Simulation summary

We ran harmonic transition-state theory on RPBE//rev-vdW-DF2 on the reaction CN* → C* + N* on Si-terminated hexagonal MoSi2(10-11) (remark: a much lower path may exist) and found that its common logarithm of the rate constant of the back reaction in s⁻¹ per site, at 300 °C and unit coverages is -3.3.
When the reaction SiH2Cl2* → SiH2Cl* + Cl* on Si-terminated C54-TiSi2(111) precovered with 3.7 N(CH3)2 per nm² (1.36 nm² cell) is calculated with harmonic transition-state theory on rev-vdW-DF2 (remark: this method missed its lab check on clean surfaces' barriers; the layer rearranges into a higher form than its reference, and a lower one may exist), the common logarithm of the rate constant of the back reaction in s⁻¹ per site, at 300 °C and unit coverages is 3.5 and the log10 of the reactive sticking coefficient at 300 °C, neglecting site blocking by the layer is -10.0.
We ran harmonic transition-state theory on RPBE//rev-vdW-DF2 on the elementary step SiH₂I* + * → SiH₂* + I* on Mo(111) (remark: no saddle, as the path falls straight to the products; a reactant or product has no intact minimum) and found that its common logarithm of the rate constant of the back reaction in s⁻¹ per site, at 300 °C and unit coverages is 0.6.
We ran harmonic transition-state theory on RPBE//rev-vdW-DF2 on AlClI₃(ads) → AlClI₂(ads) + I(ads) on CoAl(110) with mixed Al/Co termination (remark: an adsorbate has partly split; the saddle is mainly another motion than the bond's breaking) and found that its common logarithm of the rate constant of the back reaction in s⁻¹ per site, at 300 °C and unit coverages is -2.3.
We ran harmonic transition-state theory on optB88-vdW//rev-vdW-DF2 on the reaction Ru(dmbd)(CO)2* → Ru(CO)2* + dmbd* on Ru(10-15) (dmbd: 2,3-dimethylbutadiene) (remark: the same calculation in rev-vdW-DF2 missed its lab check on barriers) and found that its common logarithm of the rate constant of the back reaction in s⁻¹ per site, at 300 °C and unit coverages is 6.4.
We ran harmonic transition-state theory on optB88-vdW//rev-vdW-DF2 on the reaction TaCp(CO)* → Ta(Cp)* + CO* on Si-terminated TaSi2(10-12) (remark: the same calculation in rev-vdW-DF2 missed its lab check on barriers) and found that its common logarithm of the rate constant of the back reaction in s⁻¹ per site, at 300 °C and unit coverages is 6.9.
We ran harmonic transition-state theory on r2SCAN+rVV10//rev-vdW-DF2 on the surface reaction Mo(NH₃)Cl₄(ads) → Mo(NH₃)Cl₃(ads) + Cl(ads) on the Mo/N-terminated (001) plane of β-Mo₂N (remark: the same calculation in rev-vdW-DF2 missed its lab check on barriers) and found that its common logarithm of the rate constant of the back reaction in s⁻¹ per site, at 300 °C and unit coverages is 7.5.
When the reaction SiI3N(C(CH3)(NCH3))(CH3)* → SiI2N(C(CH3)(NCH3))(CH3)* + I* on Sc/Si-terminated ScSi(010) (axes c < a < b) is calculated with harmonic transition-state theory on RPBE//rev-vdW-DF2 (remark: the program warned about an electronic state; it probably has a faster way to split; no saddle, as the path falls straight to the products; a reactant or product has no intact minimum; further bonds break past the saddle), the common logarithm of the rate constant of the back reaction in s⁻¹ per site, at 300 °C and unit coverages is -1.6.
When SiF₃CH₃(ads) → SiF₂CH₃(ads) + F(ads) on NiSi(111) with mixed Ni/Si termination is calculated with harmonic transition-state theory on RPBE//rev-vdW-DF2, the common logarithm of the rate constant of the back reaction in s⁻¹ per site, at 300 °C and unit coverages is -3.7 and the common logarithm of the reaction probability per molecule striking the surface from the gas at 300 °C is -14.9.
We ran harmonic transition-state theory on RPBE//rev-vdW-DF2 on the surface reaction H₂(ad) → 2 H(ad) on Rh(111) with coadsorbed CH₂CHCH₂ (3.0 nm⁻²) (in-plane cell area 1.01 nm²) and found that its common logarithm of the rate constant of the back reaction in s⁻¹ per site, at 300 °C and unit coverages is 6.9 and its log10 of the reactive sticking coefficient at 300 °C, neglecting site blocking by the layer is -2.9.
When AlHF(ads) → AlH(ads) + F(ads) on IrAl(110) with mixed Al/Ir termination is calculated with harmonic transition-state theory on rev-vdW-DF2 (remark: this method missed its lab check on barriers), the common logarithm of the rate constant of the back reaction in s⁻¹ per site, at 300 °C and unit coverages is 11.7.
We ran harmonic transition-state theory on RPBE//rev-vdW-DF2 on the reaction Ir(EtCp)(chd)* → Ir(EtCp)* + chd* on Ir(111) (chd: 1,3-cyclohexadiene) (remark: the path may rise further; only an estimate, as no saddle converged) and found that its common logarithm of the rate constant of the back reaction in s⁻¹ per site, at 300 °C and unit coverages is -15.0 and its common logarithm of the reaction probability per molecule striking the surface from the gas at 300 °C is -17.6.